Calculated properties

Q: What does r2SCAN+U give for orthorhombic NiO6Pt2Zn (Cmmm, #65)?
A: The κ_ph,a (300 K, r2SCAN+U BTE) is 24.03 W m-1 K-1, the b-axis lattice thermal conductivity κ_l at T = 300 K from Boltzmann transport theory at the r²SCAN+U level is 18.79 W m-1 K-1, the κ_L along c at 300 K (r2SCAN+U, phonon BTE) is 35.40 W m-1 K-1, the phonon thermal conductivity κ_ph in the direction where it is highest, from the Boltzmann equation with r2SCAN+U at 300 K is 35.40 W m-1 K-1, the Λ_50 (r2SCAN+U phonon BTE, 300 K) is 116.9 nm and the orientation-averaged κ_ph at 300 K with all elements monoisotopic (Boltzmann transport, r2SCAN with a Hubbard U correction) is 26.58 W m-1 K-1.

Q: What does r2SCAN+U give for rhombohedral Ni5O15Sr6 (R-3, #148) (remark: without scattering by spins)?
A: The κ_ph,a (300 K, r2SCAN+U BTE) is 1.21 W m-1 K-1, the b-axis lattice thermal conductivity κ_l at T = 300 K from Boltzmann transport theory at the r²SCAN+U level is 1.21 W m-1 K-1, the κ_L along c at 300 K (r2SCAN+U, phonon BTE) is 2.18 W m-1 K-1, the phonon thermal conductivity κ_ph in the direction where it is highest, from the Boltzmann equation with r2SCAN+U at 300 K is 2.18 W m-1 K-1 and the orientation-averaged κ_ph at 300 K with all elements monoisotopic (Boltzmann transport, r2SCAN with a Hubbard U correction) is 1.54 W m-1 K-1.

Q: What does r2SCAN+U give for monoclinic BCu3O5 (P2_1/c, #14) (remark: without scattering by spins)?
A: The κ_ph,a (300 K, r2SCAN+U BTE) is 4.15 W m-1 K-1, the b-axis lattice thermal conductivity κ_l at T = 300 K from Boltzmann transport theory at the r²SCAN+U level is 5.05 W m-1 K-1, the κ_L along c at 300 K (r2SCAN+U, phonon BTE) is 5.40 W m-1 K-1, the phonon thermal conductivity κ_ph in the direction where it is highest, from the Boltzmann equation with r2SCAN+U at 300 K is 5.95 W m-1 K-1 and the orientation-averaged κ_ph at 300 K with all elements monoisotopic (Boltzmann transport, r2SCAN with a Hubbard U correction) is 4.94 W m-1 K-1.

Q: What does r2SCAN+U give for monoclinic Ba3Cu2O10PtY2 (C2/m, #12) (remark: without scattering by spins)?
A: The κ_ph,a (300 K, r2SCAN+U BTE) is 3.51 W m-1 K-1, the b-axis lattice thermal conductivity κ_l at T = 300 K from Boltzmann transport theory at the r²SCAN+U level is 3.99 W m-1 K-1, the κ_L along c at 300 K (r2SCAN+U, phonon BTE) is 3.80 W m-1 K-1, the phonon thermal conductivity κ_ph in the direction where it is highest, from the Boltzmann equation with r2SCAN+U at 300 K is 4.17 W m-1 K-1 and the orientation-averaged κ_ph at 300 K with all elements monoisotopic (Boltzmann transport, r2SCAN with a Hubbard U correction) is 3.66 W m-1 K-1.

Q: What does r2SCAN+U give for NiB4O7 (Ama2) (remark: without scattering by spins)?
A: The κ_ph,a (300 K, r2SCAN+U BTE) is 17.34 W m-1 K-1, the b-axis lattice thermal conductivity κ_l at T = 300 K from Boltzmann transport theory at the r²SCAN+U level is 21.62 W m-1 K-1, the κ_L along c at 300 K (r2SCAN+U, phonon BTE) is 24.22 W m-1 K-1, the phonon thermal conductivity κ_ph in the direction where it is highest, from the Boltzmann equation with r2SCAN+U at 300 K is 24.22 W m-1 K-1 and the orientation-averaged κ_ph at 300 K with all elements monoisotopic (Boltzmann transport, r2SCAN with a Hubbard U correction) is 21.54 W m-1 K-1.

Q: What does r2SCAN+U give for monoclinic HfO8SrV2 (C2/c, #15)?
A: The κ_ph,a (300 K, r2SCAN+U BTE) is 1.17 W m-1 K-1, the b-axis lattice thermal conductivity κ_l at T = 300 K from Boltzmann transport theory at the r²SCAN+U level is 1.54 W m-1 K-1, the κ_L along c at 300 K (r2SCAN+U, phonon BTE) is 1.00 W m-1 K-1, the phonon thermal conductivity κ_ph in the direction where it is highest, from the Boltzmann equation with r2SCAN+U at 300 K is 1.54 W m-1 K-1, the Λ_50 (r2SCAN+U phonon BTE, 300 K) is 4.6 nm and the orientation-averaged κ_ph at 300 K with all elements monoisotopic (Boltzmann transport, r2SCAN with a Hubbard U correction) is 1.24 W m-1 K-1.

Task: estimate the r2SCAN+U result for tetragonal O4PtV (P-42_1m, #113) (remark: without scattering by spins).
Answer: κ_ph,a (300 K, r2SCAN+U BTE) 24.64 W m-1 K-1, b-axis lattice thermal conductivity κ_l at T = 300 K from Boltzmann transport theory at the r²SCAN+U level 24.64 W m-1 K-1, κ_L along c at 300 K (r2SCAN+U, phonon BTE) 33.33 W m-1 K-1, phonon thermal conductivity κ_ph in the direction where it is highest, from the Boltzmann equation with r2SCAN+U at 300 K 33.33 W m-1 K-1 and orientation-averaged κ_ph at 300 K with all elements monoisotopic (Boltzmann transport, r2SCAN with a Hubbard U correction) 27.68 W m-1 K-1

Q: What does r2SCAN+U give for monoclinic O8Si2V3 (Pc, #7) (remark: without scattering by spins)?
A: The κ_ph,a (300 K, r2SCAN+U BTE) is 14.86 W m-1 K-1, the b-axis lattice thermal conductivity κ_l at T = 300 K from Boltzmann transport theory at the r²SCAN+U level is 14.59 W m-1 K-1, the κ_L along c at 300 K (r2SCAN+U, phonon BTE) is 14.71 W m-1 K-1, the phonon thermal conductivity κ_ph in the direction where it is highest, from the Boltzmann equation with r2SCAN+U at 300 K is 14.93 W m-1 K-1 and the orientation-averaged κ_ph at 300 K with all elements monoisotopic (Boltzmann transport, r2SCAN with a Hubbard U correction) is 14.66 W m-1 K-1.